First-principles data

HSE run on ScGaO3 in C2/c finished: shortest interatomic distance = 1.820 Å
optPBE-vdW run on FeRhCoGa in F-43m, (110)-oriented surface, 8.2 Å thin film (remark: doubtful: it includes the strain energy of another functional's geometry) finished: surface energy γ = 1.9 J/m²
HSE run on Co4Al5Si in C2/m, (010)-oriented surface, 5.9 Å thin film finished: density of electronic states g(E) within roughly 0.2 eV on either side of the Fermi level = 0.478 states/eV per atom
MVS run on CaNi4Ge6 in I-42m, (001)-oriented surface, 4.4 Å thin film finished: electron work function = 4.6 eV